Calculated properties

compound	symmetry	case	method	remark	result
Ta3Nb2C5	No. 166	Hf_Ta (site 1 of 2), 16.7% Hf doping	r2SCAN+D3(BJ)-ATM+SOC	-	density of states within about 0.4 eV of the Fermi level 0.312 states/eV per atom
HfTiS2Se2	Pm	sheet, 2 layers	PBE+D3(BJ)	doubtful	density of states within about 0.2 eV of the Fermi level 0.089 states/eV per atom
PdNiGe2	P21/m	-	vdW-DF	-	theoretical band gap 0.00 eV
(11-20) Al2CTe surface	No. 160	3.6 Å thin film	PBEsol	-	surface energy 0.56 J/m²
Ta4N5	No. 87	S_N (5-fold site), substitution level 1/20	MACE-MPA-0 (machine-learned potential)	-	substitution energy 1.49 eV
Ga2Al3As3Sb2	No. 1	neutral Al_Ga (next to 3 As and 1 Sb), 30-site supercell	PBE	-	mean outward shift of the defect site's first shell of neighbours -0.008 Å; largest shift of a host atom 0.013 Å
Co	-	(001) film, about 14 Å thick, with Rh for the outermost Co	PBEsol	-	net moment 1.31 μB per atom
HfMoZrTi2N5	Cm	-	PET-OMAD-S (machine-learned potential)	-	shear modulus (Hill average) 117.1 GPa; Young's modulus (Hill average) 305.5 GPa; highest zone-centre vibration of the computed cell 654.8 cm⁻¹; Poisson's ratio (Hill average) 0.304; longitudinal speed of sound in a polycrystal 7.009 km/s; transverse speed of sound in a polycrystal 3.717 km/s